First-principles data

ilmenite-type MgSiO₃, substitutional carbon on the oxygen site (C_O), site fraction 1/42; vdW-DF; net spin moment of the cell 2 μB; largest spin moment on one atom 1.388 μB
Ba₆ZrO₈ in I4/mmm, tetragonal, substitutional potassium on the barium site (K_Ba), site fraction 1/12; r2SCAN; net spin moment of the cell 0.999 μB; largest spin moment on one atom 0.084 μB